DFT results

r2SCAN+U+rVV10 run on Ba3Ni6V2O8(AsO4)4 [P1] finished: volumetric mass density = 5.27 g/cm^3, formation energy with respect to competing phases = 0 meV/atom
r2SCAN+rVV10 run on defect chalcopyrite CdIn2Te4 finished: volumetric mass density = 5.71 g/cm^3, formation energy with respect to competing phases = -18 meV/atom, E_coh per atom = 2.83 eV/atom [expt.: density 5.9 g/cm³ (defect chalcopyrite)]